Q: What does DFT-HSE06 give for SrCa2Zn2Ga7 [R-3m]?
A: The volume is 20.4 Å^3/atom.

Task: estimate the DFT-r2SCAN result for W replacing Fe (W_Fe) in Co₂FeSi [Fm3̄m] (substitution level 1/8).
Answer: density of states N(E) averaged over approximately E_F ± 0.4 eV 0.299 states/eV per atom, net spin magnetisation per cell 45.85 μ_B and maximum local spin moment 3.111 μ_B